{"compound": "VNi", "space_group": "P4/mmm, no. 123", "system": "+1% uniaxial strain along [001], other dimensions held", "method": "MACE-MPA-0 (machine-learned potential)", "energy difference ΔE with respect to the unstrained lattice [meV per atom]": 1.200, "σ (uniaxial, tension positive) [GPa]": 3.162}
{"compound": "Ce2AsCl2I", "space_group": "P4mm, no. 99", "system": "+1% uniaxial strain along [001]", "method": "PET-OMat-S (machine-learned potential)", "energy difference ΔE with respect to the unstrained lattice [meV per atom]": 0.702, "σ (uniaxial, tension positive) [GPa]": 0.793}
{"compound": "TiSn2S3Se3", "space_group": "R3", "system": "-1% uniaxial strain along [11-20]", "method": "r²SCAN+D3(BJ)", "energy difference ΔE with respect to the unstrained lattice [meV per atom]": 0.783, "σ (uniaxial, tension positive) [GPa]": -0.997}
{"compound": "C6H6N2O4S", "space_group": "Cc, no. 9", "system": "+0.75% shear strain between [001] and [010]", "method": "r²SCAN+D3(BJ)", "energy difference ΔE with respect to the unstrained lattice [meV per atom]": 0.010, "shear stress [GPa]": 0.030}
{"compound": "Pd3In7", "space_group": "Im-3m, no. 229", "system": "+1.2% uniaxial strain along [001]", "method": "r²SCAN", "energy difference ΔE with respect to the unstrained lattice [meV per atom]": 1.074, "σ (uniaxial, tension positive) [GPa]": 1.373}
{"compound": "Ag3Sn", "space_group": "P6_3/mmc, no. 194", "system": "-0.8% biaxial strain in the (10-10) plane", "method": "PBEsol", "energy difference ΔE with respect to the unstrained lattice [meV per atom]": 0.833, "average in-plane stress (σxx + σyy)/2 (tensile > 0) [GPa]": -0.976}
{"compound": "Ba2SnTe3", "space_group": "C2/c, no. 15", "system": "+1.5% biaxial strain in the (001) plane, other dimensions held", "method": "MACE-MPA-0 (machine-learned potential)", "energy difference ΔE with respect to the unstrained lattice [meV per atom]": 3.657, "average in-plane stress (σxx + σyy)/2 (tensile > 0) [GPa]": 0.915}
{"compound": "HfSi5N8", "space_group": "I-4, no. 82", "system": "+3% biaxial strain in the (001) plane, other dimensions held", "method": "PET-OMat-S (machine-learned potential)", "energy difference ΔE with respect to the unstrained lattice [meV per atom]": 29.29, "average in-plane stress (σxx + σyy)/2 (tensile > 0) [GPa]": 13.81}